Crystal & Space group & Method & Density of states within about 0.4 eV of the Fermi level [states/eV per atom] \\
\hline
Ti5MoBi2 & I4/mmm, no. 139 & r2SCAN meta-GGA & 0.858 \\